Computed values

- cubic Te (Pm$\bar{3}$m, #221), (311) slab, 10.5 Å slab: MVS E$_{vac}$ − E$_{F}$ 5.11 eV [experimental value: Te (P3121): work function 4.7 eV (polycrystal, preferred literature value)]
- monoclinic SnGe$_{4}$SSe$_{4}$ (Cm, #8), neutral interstitial selenium, pure-element reservoirs, 30-atom supercell: DFT-LDA (remark: doubtful: it includes the strain energy of another functional's geometry) formation energy 1.88 eV
- rhombohedral Sc$_{3}$IrO$_{6}$ (R$\bar{3}$, #148), neutral scandium-site vacancy, 40-atom host supercell: r²SCAN maximum site-projected spin moment 0.503 μ_B
- orthorhombic FeAl$_{6}$ (Cmcm, #63), germanium-on-aluminum substitution (site 2 of 3), 1 in every 24 substituted: DFT-LDA (remark: doubtful: it includes the strain energy of another functional's geometry) substitution energy E$_{sub}$ 0.57 eV
- hexagonal Mg$_{14}$NiSn (P$\bar{6}$m2, #187), neutral carbon interstitial defect, 32-atom host supercell: r²SCAN (remark: doubtful: the cells may differ in a second way, such as a distortion that only some of them made, so their differences needn't come from the stated change) density of states within about 0.4 eV of the Fermi energy 0.353 states/eV per atom
- rhombohedral B$_{5}$PAs$_{3}$Sb (R3m, #160), (11$\bar{2}$0) slab, 6.8 Å slab: MS-PBEl (remark: doubtful: it includes the strain energy of another functional's geometry) specific surface energy 1.26 J/m2
- tetragonal CaMnRuSi$_{2}$ (I$\bar{4}$m2, #119), (100) slab, 4.0 Å slab: HISS density of states within about 0.2 eV of the Fermi energy 0.386 states/eV per atom, near-E$_{F}$ spin polarization 26.35 %, maximum site-projected spin moment 4.304 μ_B
- geikielite (MgTiO$_{3}$), indium-on-magnesium substitution, 1 in every 8 substituted: HSE (remark: doubtful: it includes the strain energy of another functional's geometry) substitution energy E$_{sub}$ 4.80 eV